First-principles data

compound	case	functional	remark	result
NH2/NH-terminated β-Si3N4(0001) (6.0 NH2/nm², 6.0 NH/nm²)	etch step (*N)2(*NH)SnF + HF(g) + H2O(g) → (*N)2SnF2···*NH2 + H2O(g) (HF adding across the Sn-N back bond (to *NH), with H2O as the proton's relay; Sn in place of the reacting Si atom), 1.50 nm² supercell	r2SCAN+rVV10	-	zero-point correction to the activation barrier (from the adsorbed state) -0.10 eV; zero-point correction to the co-adsorption energy of both molecules before reaction 0.17 eV
As-dimer-terminated (2×2)-GaAs(100) with a single H on every dimer	etch step *Ga + *AsH + HCl(g) + H2O(g) → *Ga-Cl + *AsH-H + H2O(g) (HCl splitting its H-Cl bond over Ga and AsH, with H2O as the proton's relay), surface unit cell of 1.28 nm²	r2SCAN+rVV10	-	zero-point correction to the activation barrier (from the adsorbed state) 0.01 eV; zero-point correction to the transition-state energy (relative to the separated reactants) 0.14 eV; zero-point correction to the co-adsorption energy of both molecules before reaction 0.13 eV; zero-point correction to the reaction energy (from the separated reactants to the separated products) 0.04 eV
hydroxylated α-Al2O3(0001), with 15.3 bridging OH per nm²	reaction O-H* + Al(acac)3 → O-Al(acac)2* + Hacac (first ligand exchange), 1.37 nm² cell	r2SCAN+rVV10	crowded by its periodic images; other bonds change too	zero-point correction to the activation barrier (from the adsorbed state) -0.11 eV; zero-point correction to the transition-state energy (relative to the separated reactants) -0.13 eV
α-cristobalite SiO2(101) with 4.9 NH2 per nm²	reaction N-H* + WF6 → N-WF5* + HF (first ligand exchange), 1.63 nm² cell	r2SCAN+rVV10	the surface is metastable, as it has a lower form	zero-point correction to the activation barrier (from the adsorbed state) -0.11 eV; zero-point correction to the transition-state energy (relative to the separated reactants) -0.01 eV; zero-point correction to the adsorption energy before reaction 0.10 eV; zero-point correction to the reaction energy (from the separated reactants to the separated products) -0.12 eV
LaF3 (0001) surface	ligand transfer F* + AlCl2(CH3) → Cl* + AlFCl(CH3), which hands Cl to a top La atom (originally bonded to 9 F), surface unit cell of 1.33 nm²	r2SCAN+rVV10	other bonds change too	zero-point correction to the activation barrier (from the adsorbed state) 0.00 eV; zero-point correction to the transition-state energy (relative to the separated reactants) 0.04 eV; zero-point correction to the reaction energy (from the separated reactants to the separated products) 0.01 eV
bare AlN(10-10)	etch step (*F)(*NH)AlF2 → the surface without it + AlF3(g) (AlF3 leaving; once the site has reacted with 3 HF), 0.93 nm² cell	r2SCAN+rVV10	it's only for a move to another site; the saddle may be that of another motion	zero-point correction to the activation barrier (from an intermediate) 0.00 eV
(100) surface of β-ZrF4 with one ZrF4 unit added	ligand transfer F* + HBr → Br* + HF, which hands Br to the added Zr atom (originally bonded to 6 F), surface unit cell of 1.54 nm²	r2SCAN+rVV10	-	zero-point correction to the activation barrier (from the adsorbed state) -0.05 eV; zero-point correction to the transition-state energy (relative to the separated reactants) 0.01 eV; zero-point correction to the adsorption energy before reaction 0.06 eV; zero-point correction to the reaction energy (from the separated reactants to the separated products) 0.06 eV
Si(100)-(2×1):Cl with one Cl on each dimer atom	etch step (*Si)2SiCl2 + Br(g) → (*Si)SiBrCl2 + *Si• (Br• breaking the Si-Si back bond; once the site has reacted with 1 Cl2), surface unit cell of 1.18 nm²	r2SCAN+rVV10	includes the strain of a crowded layer	zero-point correction to the activation barrier (from the adsorbed state) -0.01 eV